Formula	Space group	Case	Theory	E_f(defect) at EF = (EV + EC)/2 for the most favorable chemical potentials [eV]
Al12C5S8	I-4	nitrogen replacing sulfur	the study of a defect (r2SCAN+rVV10, against HSE06's band edges, with one trapped carrier's self-interaction removed)	2.36
Mo2SeS3	P3m1	Ta on Mo's site	the study of a defect (r2SCAN+rVV10, against HSE06's band edges)	-0.54
Li2BaMgTe3	C2/m	antimony replacing tellurium	the study of a defect (r2SCAN, against HSE06's band edges)	1.08
Ga5Al6SbAs10	Imm2	hydrogen interstitial defect	the study of a defect (r2SCAN, against HSE06's band edges)	1.55